Simulation summary

- Cu₂Si(10-10) surface (space group No. 189), thickness t = 4.0 Å: LDA (remark: doubtful) density of states within about 0.2 eV of the Fermi level 0.482 states/eV per atom
- Ni5SnSe2 (space group I4/mmm), sheet, 2 layers: r2SCAN+rVV10 density of states within about 0.2 eV of the Fermi level 0.583 states/eV per atom